Calculated properties

[r²SCAN+D3(BJ)+SOC] K6AsBi (P-6m2) (remark: doubtful: it includes the strain energy of another functional's geometry): E_f = -0.49 eV/atom
[HSE] (11-20) SnCaTeO6 surface (P312), thickness t = 7.9 Å: calculated lowest direct band-gap energy E_dir = 3.150 eV
[DFT-LDA] NbPtGe (P-6m2), (11-20) surface, 6.5 Å film: work function Φ = 4.85 eV
[r²SCAN] ZnHgSeTe (P-4m2), Au_{Zn} defect (next to 4 Se), 1 of 8 replaced (remark: doubtful: the moment doesn't fit the electron count, so bands are partly filled on this k-mesh): cell spin magnetic moment = 0.852 μB, maximum atom-resolved spin moment = 0.169 μB
[GGA-PBEsol] AlAg7 (Fm-3m), Ga_{Al} defect, 1 of 4 replaced: substitutional energy = 0.20 eV
[MACE-MPA-0+D3(BJ) (machine-learned potential)] Te2O3F2 (P-1), Se substituting for O (site 3 of 3), 1 in 12: substitutional energy = 3.59 eV
[r²SCAN] Ba2Au3InGa4 (P-4m2), neutral Au vacancy (5-fold site), 30-atom cell, from the pure elements: formation energy E_f = 1.94 eV
[GGA-PBEsol] Pt2NiCuAl6 (P3m1): volume = 15.0 Å³ per atom
[r²SCAN] (11-20) PdIrRu surface (P3m1), thickness t = 6.8 Å: calculated energy band gap = 0.00 eV
[MS-B86bl] Sr2Ag2In (C2/c), (100) surface, 10.3 Å film (remark: doubtful: it includes the strain energy of another functional's geometry): surface formation energy = 0.50 J/m^2
[PBEsol+DMFT] (11-20) NiFe2Mn surface (P-6m2), thickness t = 3.7 Å (remark: doubtful: the cells may differ in a second way, such as a distortion that only some of them made, so their differences needn't come from the stated change): maximum long-time d-shell magnetic moment in the paramagnetic phase = 3.759 μB, largest instantaneous d-shell magnetic moment = 3.875 μB
[DFT-LDA] CuMoTi6 (I4/mmm): average DOS within approximately ±0.4 eV of the Fermi level = 1.289 states/eV per atom
[PET-OMAD-S (machine-learned potential)] Zn5NbHf4 (P4/mmm), neutral Vac_{Zn} defect (site 3 of 3), 40-atom supercell, referenced to the pure elements: formation energy E_f = 1.72 eV
[r²SCAN] (100) Al2Ni2Y surface (I4/mmm), thickness t = 8.1 Å: average DOS within approximately ±0.2 eV of the Fermi level = 0.674 states/eV per atom
[MACE-MPA-0+D3(BJ) (machine-learned potential)] HgCaO2 (C2/m): bulk modulus B = 73 GPa
[HSE] Rh4ScLa2Ge3 (C222): average DOS within approximately ±0.4 eV of the Fermi level = 0.437 states/eV per atom
[r²SCAN] (001) Al3Nb2 surface (C2/m), thickness t = 14.3 Å: work function Φ = 3.34 eV
[rVV10] PtSn4S8Se2 (Cm): volume = 23.6 Å³ per atom
[GGA-PBEsol] PtRh3 (Pm-3m), neutral N_{i} defect, platinum-rich, 32 atoms/cell: formation energy E_f = 1.33 eV
[GGA-PBEsol] AlRbS2 (Ama2): volume = 31.0 Å³ per atom
[optB88-vdW] Al3Sr3Ge2SbO14 (P321), Ag_{Sr} defect, 1 of 6 replaced (remark: doubtful: it includes the strain energy of another functional's geometry): substitutional energy = 8.30 eV
[HISS] CaSr2I6, neutral Vac_{I} defect (next to 3 Sr) in a sheet, supercell size: 45 atoms (remark: doubtful): ionization energy = 4.32 eV
[HISS] B2 AlRu (Pm-3m), In_{Ru} defect, 1 of 16 replaced: average DOS within approximately ±0.4 eV of the Fermi level = 0.349 states/eV per atom
[GGA-PBEsol] ZrTaCSn (P-3m1): average DOS within approximately ±0.2 eV of the Fermi level = 0.390 states/eV per atom, G_VRH = 88.97 GPa, isotropic Young's modulus in the Voigt–Reuss–Hill (VRH) scheme = 224.8 GPa, elastic stiffness constant C11 = 250.3 GPa, elastic stiffness constant C12 = 79.35 GPa, elastic stiffness constant C13 = 127.5 GPa
[MS0] (10-10) Au4Y2Mg3 surface (P-3m1), thickness t = 4.1 Å: average DOS within approximately ±0.2 eV of the Fermi level = 0.545 states/eV per atom
[HSE] ZrY2P3 (I4/mmm): average DOS within approximately ±0.2 eV of the Fermi level = 0.221 states/eV per atom
[WC] (110) AlPd2Zr2Sb surface (I-42d), thickness t = 4.4 Å (remark: doubtful: it includes the strain energy of another functional's geometry): surface formation energy = 1.78 J/m^2
[r²SCAN+SOC] (110) CuAgScY surface (P4mm), thickness t = 9.5 Å: average DOS within approximately ±0.2 eV of the Fermi level = 0.819 states/eV per atom
[r²SCAN+SOC] Ti3Ta2NbRu6 (I4mm), neutral Ru-on-Ti antisite (site 3 of 3), 24-atom cell, from the pure elements (remark: doubtful: it includes the strain energy of another functional's geometry): formation energy E_f = 1.68 eV
[r²SCAN] Sc7Ge2Te2 (Imm2), neutral Vac_{Te} defect (7-fold site), supercell size: 33 atoms: average displacement of first-nearest-neighbor atoms away from the defect site = -0.101 Å, displacement d_max of the most displaced host atom = 0.165 Å
[r²SCAN+D4] (010) ZnCd4SeTe4 surface (Cm), thickness t = 6.7 Å: electron affinity = 3.64 eV
[HSE] (11-20) ordered Cd0.8Hg0.2Se surface (R3m), thickness t = 6.5 Å: calculated lowest direct band-gap energy E_dir = 2.098 eV